Calculated properties

zinc-blende ZnTe(110)/orthorhombic InI(010) heterostructure by r²SCAN+rVV10 with HSE06 band edges -> VBO (ZnTe − InI) -0.37 eV, CBO (ZnTe − InI) 0.25 eV
tetragonal AlInAs2(001) [zincblende (100)]/cubic GaP(100) heterostructure by r²SCAN+rVV10 with HSE06 band edges -> VBO (AlInAs2 − GaP) -0.09 eV, CBO (AlInAs2 − GaP) -0.90 eV
Pnma ThSe2(101) on F-43m InAs(110) by r²SCAN+rVV10 with HSE06 band edges -> VBO (ThSe2 − InAs) -0.97 eV, CBO (ThSe2 − InAs) -0.21 eV
tetragonal ZnF2(100)/CaFe2O4-type SrIn2O4(001) heterostructure by r²SCAN+rVV10 with HSE06 band edges -> VBO (ZnF2 − SrIn2O4) -2.39 eV, CBO (ZnF2 − SrIn2O4) 0.28 eV
cubic Mg3NF3(100)/monoclinic As2Te3(100) heterostructure by r²SCAN+rVV10 with HSE06 band edges -> VBO (Mg3NF3 − As2Te3) -0.82 eV, CBO (Mg3NF3 − As2Te3) 3.99 eV
rhombohedral CaCO3(10-14)/trigonal GaPO4(0001) heterostructure by r²SCAN+rVV10 with HSE06 band edges -> VBO (CaCO3 − GaPO4) 2.01 eV, CBO (CaCO3 − GaPO4) 2.43 eV
I-42d CuInS2(101) on I-42d AgGaS2(101) by r²SCAN+rVV10 with dielectric-dependent hybrid r²SCAN band edges (remark: not checked against measurements) -> VBO (CuInS2 − AgGaS2) 0.84 eV, CBO (CuInS2 − AgGaS2) -0.65 eV
cubic InAs(110)/cubic CaF2(110) heterostructure by r²SCAN+rVV10 with HSE06 band edges -> VBO (InAs − CaF2) 5.84 eV, CBO (InAs − CaF2) -3.36 eV
rhombohedral Ga3PO7(11-20)/orthorhombic AgCu2PS4(010) heterostructure by r²SCAN+rVV10 with HSE06 band edges -> VBO (Ga3PO7 − AgCu2PS4) -2.42 eV, CBO (Ga3PO7 − AgCu2PS4) 0.55 eV
tetragonal Zr3GeO8(001)/orthorhombic Ba2ZnSb2(010) heterostructure by r²SCAN+rVV10 with HSE06 band edges -> VBO (Zr3GeO8 − Ba2ZnSb2) -4.54 eV, CBO (Zr3GeO8 − Ba2ZnSb2) 0.56 eV
cubic AlAs(110)/tetragonal InGaP2(112) [zincblende (110)] heterostructure, lattice match 4 by r²SCAN+rVV10 with dielectric-dependent hybrid r²SCAN band edges (remark: this method missed its lab check) -> VBO (AlAs − InGaP2) -0.25 eV, CBO (AlAs − InGaP2) 0.09 eV
tetragonal PbTiO3(100)/cubic GaSb(110) heterostructure by r²SCAN+rVV10 with HSE06 band edges -> VBO (PbTiO3 − GaSb) -1.96 eV, CBO (PbTiO3 − GaSb) 0.29 eV
cubic InSb(110)/tetragonal AgAlSe2(101) heterostructure by r²SCAN+rVV10 with HSE06 band edges -> VBO (InSb − AgAlSe2) 1.16 eV, CBO (InSb − AgAlSe2) -1.07 eV
tetragonal ZnSnP2(110)/tetragonal ZnSnAs2(110) heterostructure by r²SCAN+rVV10 with HSE06 band edges (remark: not checked against measurements) -> VBO (ZnSnP2 − ZnSnAs2) -0.47 eV, CBO (ZnSnP2 − ZnSnAs2) 0.60 eV
orthorhombic MoO3(100)/C-type Ho2O3(100) heterostructure by r²SCAN+rVV10 with HSE06 band edges (remark: 4f levels left out) -> VBO (MoO3 − Ho2O3) -0.04 eV, CBO (MoO3 − Ho2O3) -2.38 eV
cubic LaAlO3(110)/monoclinic Gd3BiO3(20-1) heterostructure by r²SCAN+rVV10 with HSE06 band edges (remark: 4f levels left out) -> VBO (LaAlO3 − Gd3BiO3) -4.84 eV, CBO (LaAlO3 − Gd3BiO3) -0.60 eV